{"formula": "low-density amorphous InGaZnO4 (4.75 g/cm³)", "case": "O atom (bonded to 1 In and 2 Ga; 2.70 Å from the defect) at an O vacancy (charge 0; the missing O was bonded to 2 Ga and 1 Zn; nearest metals Zn at 1.3 Å, Ga at 1.6 Å, Ga at 1.7 Å, Ga at 3.5 Å and In at 3.8 Å)", "xc": "r²SCAN", "remark": "such values missed their lab check; a learned potential made the glass", "¹⁷O NMR quadrupolar coupling parameter C_Q [MHz]": 5.04, "EFG asymmetry parameter η": 0.76}